Crystal; Symmetry; System; observed; Functional; Remark; Result
LuFe4Ge2; P42/mnm; (100) surface, 3.5 Å film; -; PBEsol; -; "mean distance to the nearest neighbour 2.292 Å; distance between the film's outermost nuclei 2.934 Å; shortest distance between two atoms 2.138 Å"
orthorhombic ScCoH3 (100); #63; 6.9 Å film; -; LDA; doubtful: it includes the strain energy of another functional's geometry; surface energy 1.93 J/m2
rhombohedral Sr2IrZn; #160; Zr_Sr defect (site 1 of 2), 1 in 14; -; r²SCAN; -; density of states within about 0.4 eV of the Fermi level 0.593 states/eV per atom
monoclinic WP4; #15; -; -; r²SCAN; -; "lattice constant a 5.323 Å; lattice constant b 11.15 Å; lattice constant c 5.876 Å; density 6.279 g/cm³; mean distance to the nearest neighbour 2.243 Å; β of the conventional cell 111.0 °"
orthorhombic AgAlO2 (silver aluminate); #33; Cu_Al defect, 1 in 8; -; HSE06; -; "lattice constant a 5.448 Å; lattice constant b 6.947 Å; lattice constant c 5.468 Å; mean distance from the doped site to its 4 nearest neighbours 1.865 Å; change in volume per atom 0.658 %"
tetragonal Mg2Sc2Co (001); #139; 10.0 Å film; -; LDA; doubtful: it includes the strain energy of another functional's geometry; surface energy 0.80 J/m2
orthorhombic Sc2MnRh3 (010); #65; 6.6 Å film; -; PBEsol+DMFT; -; "largest lasting moment of a d shell in the paramagnet 3.702 μB; largest instantaneous moment of a d shell 3.846 μB"
monoclinic AcYTl2Se4; #10; Hg_Tl defect (site 1 of 2), 1 in 8; -; r²SCAN; -; "lattice constant a 7.573 Å; lattice constant b 4.365 Å; lattice constant c 8.061 Å; mean distance from the doped site to its 6 nearest neighbours 3.248 Å; change in volume per atom -0.814 %"
PbBiO2F; P21/m; (001) surface, 14.4 Å film; -; PBEsol; -; surface energy 0.46 J/m2
hexagonal ScTi3In3 (10-10); #176; 14.2 Å film; -; r2SCAN+D3(BJ)-ATM; -; density of states within about 0.2 eV of the Fermi level 1.071 states/eV per atom
NiAl2; I4/mmm; (100) surface, 10.0 Å film; -; mBEEF; -; work function 4.72 eV
In2Te; P-3m1; (0001) surface, 22.1 Å film; -; HSE06; -; density of states within about 0.2 eV of the Fermi level 0.276 states/eV per atom
orthorhombic ordered Zr0.25Ti0.75FeH; #42; -; -; HSE06; doubtful: the cells may be in different spin or electronic states, so their differences needn't come from the stated change; volume 9.7 Å³/atom
FeV2O4; Fd-3m; Mn substituting for V, 1 in 8; -; PBEsol; -; "density of states within about 0.4 eV of the Fermi level 0.719 states/eV per atom; spin polarisation near the Fermi level 83.74 %; net spin moment of the cell 1.868 μB; largest spin moment on one atom 3.765 μB"
tetragonal ordered Sc3Ga0.25Al0.75; #123; neutral Sc_i defect, 32-atom cell; -; HSE06; -; density of states within about 0.4 eV of the Fermi level 0.932 states/eV per atom
magnesium metasilicate post-perovskite; -; Se_Si defect, 16.7% Se; undoped MgSiO3 (enstatite, Pbca): band gap 8.8 eV (300 K, normal-incidence specular reflectance); HSE06; -; "computed widest gap near the Fermi level 3.975 eV; computed gap between filled and empty levels 3.975 eV"
tetragonal Au5Ag4 (100); #139; 17.3 Å film; -; HSE06; -; computed band gap 0.00 eV
orthorhombic KSrBr3; #63; -; -; PBEsol; -; computed smallest direct gap 4.302 eV
Bi3Sb2Se2; P-1; -; -; PET-MAD-S 1.6 (machine-learned potential); -; volume 32.5 Å³/atom
cubic Rh3Sn; #221; Sb_Sn defect, 1 in 8; -; optB88-vdW; -; density of states within about 0.4 eV of the Fermi level 1.076 states/eV per atom
tetragonal MgSc2Co (110); #123; 8.8 Å film; -; r²SCAN; doubtful: it includes the strain energy of another functional's geometry; surface energy 1.31 J/m2
tetragonal Ta3Ru2Al; #123; -; -; r²SCAN; -; volume 16.2 Å³/atom
MgPd5Ga; P4/mmm; neutral Pd vacancy (11-fold site), 28-atom cell, from the pure elements; -; r2SCAN+D3(BJ); -; formation energy 1.31 eV
TiTe2; P63mc; -; -; vdW-DF3-opt1; -; density of states within about 0.2 eV of the Fermi level 0.506 states/eV per atom